At the r2SCAN meta-GGA level, cubic thulium(III) oxide shows a density ρ of 9.15 g/cm^3 and an E_hull (compound itself excluded from the hull) of -627 meV/atom. Experiment gives it a density of 8.9 g/cm³.

According to r2SCAN+rVV10, KAlTe2 [I4/mcm] has a density ρ of 4.21 g/cm^3, an E_hull (compound itself excluded from the hull) of -84 meV/atom and an energy of cohesion of 3.37 eV atom⁻¹.

According to r2SCAN meta-GGA, SrCa3Ru4O12 [Pm] has a density ρ of 5.78 g/cm^3, an E_hull (compound itself excluded from the hull) of 8 meV/atom, an energy of cohesion of 5.42 eV atom⁻¹ and a Fermi-level density of states of 0.34 per eV per atom.

According to r2SCAN+U, Cs2MnF5 [P4/mmm] has a density ρ of 3.97 g/cm^3 and an E_hull (compound itself excluded from the hull) of -28 meV/atom.

At the r2SCAN+rVV10 level, 1T-zirconium diselenide shows a density ρ of 5.38 g/cm^3, an E_hull (compound itself excluded from the hull) of -127 meV/atom and an energy of cohesion of 5.36 eV atom⁻¹. Experiment gives it a density of 5.47 g/cm³ and a cohesive energy of 5.09 eV per atom (heats of formation).

At the r2SCAN meta-GGA level, Mn2Fe5 [P-1] shows a density ρ of 7.46 g/cm^3, an E_hull (compound itself excluded from the hull) of 112 meV/atom, an energy of cohesion of 4.14 eV atom⁻¹ and a Fermi-level density of states of 0.72 per eV per atom.

According to r2SCAN meta-GGA, alpha-NaVO2 has a density ρ of 4.27 g/cm^3 and an E_hull (compound itself excluded from the hull) of -47 meV/atom.

According to r2SCAN+U, NaDyTi2O6 [Imm2] has a density ρ of 5.67 g/cm^3 and an E_hull (compound itself excluded from the hull) of 53 meV/atom.

At the r2SCAN meta-GGA level, SrCuTeF [P4/nmm] shows a density ρ of 5.98 g/cm^3, an E_hull (compound itself excluded from the hull) of 11 meV/atom and an energy of cohesion of 4.33 eV atom⁻¹.

According to r2SCAN meta-GGA, GaAl2N3 [Cm] has a density ρ of 4.27 g/cm^3, an E_hull (compound itself excluded from the hull) of 6 meV/atom and an energy of cohesion of 5.36 eV atom⁻¹.

According to optB86b-vdW, Ta2Te3 [C2/m] has a density ρ of 9.44 g/cm^3, an E_hull (compound itself excluded from the hull) of -11 meV/atom and a Fermi-level density of states of 0.48 per eV per atom.

According to r2SCAN meta-GGA, Na4SnS4 [P-421c] has a density ρ of 2.64 g/cm^3, an E_hull (compound itself excluded from the hull) of -32 meV/atom and an energy of cohesion of 3.30 eV atom⁻¹. When it is measured, the density is 2.64 g/cm³ (tetragonal, experimental density).

According to r2SCAN+rVV10, Ca3SiBr2 [Immm] has a density ρ of 3.00 g/cm^3, an E_hull (compound itself excluded from the hull) of 18 meV/atom and an energy of cohesion of 3.82 eV atom⁻¹.

At the r2SCAN meta-GGA level, Co8GeSi2 [Immm] shows a density ρ of 7.96 g/cm^3, an E_hull (compound itself excluded from the hull) of 92 meV/atom, an energy of cohesion of 4.74 eV atom⁻¹ and a Fermi-level density of states of 0.58 per eV per atom.

At the r2SCAN meta-GGA level, caesium oxide [Fm-3m] shows a density ρ of 5.04 g/cm^3, an E_hull (compound itself excluded from the hull) of 76 meV/atom and an energy of cohesion of 2.44 eV atom⁻¹. In the lab, Cs2O (hexagonal, R-3m) shows a density of 4.65 g/cm³ (298 K) and a cohesive energy of 2.4995 eV per atom (0 K).

At the r2SCAN meta-GGA level, AgMgF3 [R-3c] shows a density ρ of 5.27 g/cm^3, an E_hull (compound itself excluded from the hull) of -11 meV/atom and an energy of cohesion of 4.22 eV atom⁻¹.